DFT results

compound	symmetry	case	theory	remark	result
orthorhombic indium monosulfide	#58	ε_[001] = +1%, uniaxial	PBEsol+D3(BJ)	-	m_h* (harmonic average over directions) 0.662 m_e
rhombohedral C5CrMoSi3	#160	-	r²SCAN	-	net magnetic moment μ 0.2 μ_B/atom
tetragonal ordered BiSb2O4Br0.5Cl0.5	#139	-	HSE06	doubtful: it includes the strain energy of another functional's geometry	enthalpy of formation -1.2 eV atom⁻¹
tetragonal V8W	#139	-	PBEsol+DMFT	-	theoretical band gap 0.0 eV
rhombohedral Al4CCl6O	#160	at 1 GPa	evGW0@PBEsol	-	theoretical smallest valence-to-conduction band gap at the same k-point 4.415 eV
tetragonal ordered Ba1.5Ca0.5Ti2O5	#139	-	HSE06	-	DOS within ~0.4 eV of E_F 0.191 states/eV per atom; spin polarisation of the electronic states near the Fermi level 43.06 %; largest single-site spin moment (m_max) 0.189 Bohr magnetons
trigonal PtS3Se3Sn2	#156	ε_[1-100] = -0.5%, uniaxial	r2SCAN+D3(BJ)	-	elastic strain energy 0.237 meV atom⁻¹; uniaxial tensile stress (negative in compression) -0.625 GPa
trigonal InNi2	#164	-	PBEsol	-	DOS within ~0.2 eV of E_F 0.660 states/eV per atom; energy relative to the P63/mmc phase -27.16 meV atom⁻¹
orthorhombic iron(II) molybdate	#63	-	PET-OMat-S (machine-learned potential)	-	VRH shear modulus G 28.57 GPa; Hill-averaged Young's modulus 72.45 GPa; Poisson's ratio (Voigt–Reuss–Hill average) 0.268; polycrystalline longitudinal sound velocity 4.655 km s⁻¹; isotropic aggregate V_S 2.622 km s⁻¹; θ_D from the mean sound velocity 357.2 K
tetragonal Cu3VZr2	#123	-	optPBE-vdW	-	DOS within ~0.2 eV of E_F 1.098 states/eV per atom
orthorhombic CoFe6Ni	#65	-	r2SCAN+rVV10	-	net magnetic moment μ 2.3 μ_B/atom
rhombohedral Cl6Cu2InTl	#148	-	WC	doubtful: it includes the strain energy of another functional's geometry	enthalpy of formation -0.8 eV atom⁻¹
hexagonal ordered Hf0.5Zr0.5B2	#191	under biaxial strain of -3% in the (10-10) plane, other dimensions fixed	PET-OMat-S (machine-learned potential)	-	elastic strain energy 38.52 meV atom⁻¹; avg. in-plane stress (+ = tension) -21.71 GPa
cubic CuF4Ga	#215	at 4 GPa	r²SCAN	doubtful	unit-cell parameter a 4.351 Å; average nearest-neighbor distance ⟨d_NN⟩ 1.817 Å
tetragonal GaI4Na3	#139	ε_[110] = +1.5%, uniaxial	r²SCAN	-	elastic strain energy 0.426 meV atom⁻¹; uniaxial tensile stress (negative in compression) 0.308 GPa
monoclinic BaF6Te	#12	-	HSE06+BSE	-	E_b (lowest direct exciton) 2.041 eV; optical gap (lowest bright exciton) 3.603 eV; RI at 589 nm (incl. excitons) 1.664